At the DFT-LDA level, NaCdF$_{3}$ (space group R3c) shows an elastic tensor component C$_{33}$ of 67.89 GPa, an elastic tensor component C$_{44}$ of 20.35 GPa, a ν$_{H}$ of 0.376, an isotropic aggregate V$_{P}$ of 4.394 km s⁻¹, a polycrystalline transverse sound velocity of 1.962 km s⁻¹ and a θ$_{D}$^el of 278.5 K.
According to DFT (r2SCAN), In$_{2}$BSbAs$_{2}$ (space group Imm2) (under uniaxial strain of -1% in the [100] direction) has a density of states within about 0.2 eV of the Fermi energy of 0.113 states/eV per atom, an energy difference ΔE with respect to the unstrained lattice of 0.729 meV atom⁻¹ and a σ$_{uniaxial}$ (tensile > 0) of -0.826 GPa.
At the WC level, spinel Mg$_{2}$GeO$_{4}$ (pressure: 10 GPa) (remark: doubtful) shows a m$_{h}$* (harmonic average over directions) of 0.893 mₑ.
At the hybrid DFT (HSE06) level, BaGd2Se3 (space group P-3m1) (remark: not the ground state) shows a calculated energy band gap of 0.00 eV.